First-principles data

At the r²SCAN+rVV10 level, RbLiTcBr6 (space group P-31c) shows an electron density of states mass of 8.8 m_e, an effective density of conduction states at 300 K of 6.5e+20 per cm³, a distance to the next conduction band of its spin of 0.00 eV, a hole mass of 27 m_e, a hole density of states mass of 8.7 m_e and an effective density of valence states at 300 K of 6.5e+20 per cm³. According to r²SCAN+U, Mn3SnO8 (space group P63mc) has an electron density of states mass of 2.4 m_e, an effective density of conduction states at 300 K of 9.1e+19 per cm³, a distance to the next conduction band of its spin of 0.04 eV, a distance to the conduction bottom of the other spin of 0.53 eV, a hole mass of 7.2 m_e and a hole density of states mass of 7.2 m_e. According to r²SCAN+U, Cs2Co2PaO6 (space group P21/m, monoclinic) has an electron density of states mass of 12 m_e, an effective density of conduction states at 300 K of 1e+21 per cm³, a distance to the next conduction band of its spin of 0.00 eV, a distance to the conduction bottom of the other spin of 1.33 eV, a hole mass of 4.4 m_e and a hole density of states mass of 5.2 m_e. According to r²SCAN+rVV10, C8H28Cl8N4O2Sn (space group P-1, triclinic) has an electron density of states mass of 2.5 m_e, an effective density of conduction states at 300 K of 9.9e+19 per cm³, a distance to the next conduction band of 2.78 eV, a hole mass of 12 m_e, a hole density of states mass of 9.4 m_e and an effective density of valence states at 300 K of 7.2e+20 per cm³. According to r2SCAN, Ba2ZrW2N6 (space group R-3m, rhombohedral) has an electron density of states mass of 0.99 m_e, an effective density of conduction states at 300 K of 2.5e+19 per cm³, a distance to the next conduction band of 1.55 eV, a hole mass of 1.2 m_e, a hole density of states mass of 1.4 m_e and an effective density of valence states at 300 K of 4.1e+19 per cm³. At the r2SCAN level, MgCdS2 (space group Cm, monoclinic) shows an electron density of states mass of 0.24 m_e, an effective density of conduction states at 300 K of 3e+18 per cm³, a distance to the next conduction band of 1.55 eV, a hole mass of 1.1 m_e, a hole density of states mass of 1.7 m_e and an effective density of valence states at 300 K of 5.6e+19 per cm³. At the r2SCAN level, SrPdPt2O6 (space group Cmmm) shows an electron density of states mass of 2.9 m_e, an effective density of conduction states at 300 K of 1.2e+20 per cm³, a distance to the next conduction band of 0.39 eV, a hole mass of 2.0 m_e, a hole density of states mass of 3.1 m_e and an effective density of valence states at 300 K of 1.4e+20 per cm³. According to r2SCAN, BaTi2O5 (barium dititanate) (space group C2/m, monoclinic) has an electron density of states mass of 1.1 m_e, an effective density of conduction states at 300 K of 2.8e+19 per cm³, a distance to the next conduction band of 0.18 eV, a hole mass of 4.4 m_e, a hole density of states mass of 5.8 m_e and an effective density of valence states at 300 K of 3.5e+20 per cm³.